{"compound": "yttrium gallium silicide (Y₆GaSi₂)", "space_group": "Immm", "method": "r2SCAN", "computed energy band gap [eV]": 0.00}